DFT results

- NiAs-type molybdenum mononitride: DFT (PBE) formation enthalpy -0.15 eV atom⁻¹ [expt.: MoN (phase not stated): formation enthalpy = -17 kcal/mol]
- VReS2Te2 (P-6m2): r2SCAN meta-GGA (remark: doubtful: it includes the strain energy of another functional's geometry) formation enthalpy -0.36 eV atom⁻¹
- BaLaBiI8 (C2): PBEsol+D3(BJ) (remark: doubtful: it includes the strain energy of another functional's geometry) formation enthalpy -1.73 eV atom⁻¹
- Ti6InAlC2 (P4/mmm): r2SCAN meta-GGA formation enthalpy -0.69 eV atom⁻¹
- Ga4TeSe2S (R3m): DFT-LDA formation enthalpy -0.49 eV atom⁻¹
- TlVGe2O6 (C2/c): PBE+U formation enthalpy -2.01 eV atom⁻¹
- Ni2Ga3 (P-3m1): DFT (PBE) formation enthalpy -0.41 eV atom⁻¹
- Ge3Sn3N8 (Pm): PET-OMat-S (machine-learned potential) formation enthalpy 0.13 eV atom⁻¹
- CoAlNi (P3m1): DFT (PBEsol) formation enthalpy -0.14 eV atom⁻¹
- GaAlN2 (P4/mmm): DFT (PBE) formation enthalpy -0.56 eV atom⁻¹
- rubidium tantalate (Amm2): DFT (PBE) formation enthalpy -2.58 eV atom⁻¹
- TaNbC2 (P3m1): SCAN (remark: doubtful: it includes the strain energy of another functional's geometry) formation enthalpy -0.65 eV atom⁻¹